Compound & System & Theory & Remark & Log10 of the equilibrium fractional coverage by the intact molecule, ignoring reactions (250 °C) \\
\hline
amorphous SiO₂ with 4.1×10¹⁴ OH/cm² & bis(ethylcyclopentadienyl)ruthenium adsorbed on a full inhibitor layer of butyltrihydroxysilane (bound by Si(nBu)(OH)3 + H* → SiC4H11O2* + H2O; 2.8 per nm²), cell footprint 1.45 nm², gas pressure set to 10 Pa & transition-state theory on optB88-vdW//r2SCAN+rVV10 & not checked against measurements; one patch of a glass that a learned potential made; the slab has a lower form; with estimated vibrations & -3.5 \\